## (112̄0) YHf₂N₃ surface in P3̄m1, slab thickness = 9.7 Å
r²SCAN+SOC results
average DOS within approximately ±0.2 eV of the Fermi level: 0.353 states/eV per atom

## inverse perovskite La₃InO, Cd dopant on an In site, substitution level 1/8
hybrid DFT (HSE06) results
average DOS within approximately ±0.4 eV of the Fermi level: 0.475 states/eV per atom

## La₉Ga₄ in I4/m
BEEF-vdW results
remark: doubtful: it includes the strain energy of another functional's geometry
E_form: -0.39 eV atom⁻¹

## LaCoPdP2, (110) film, about 8 Å thick ({100} on the underlying tetragonal axes)
LDA (VWN) results
average DOS within approximately ±0.2 eV of the Fermi level: 0.649 states/eV per atom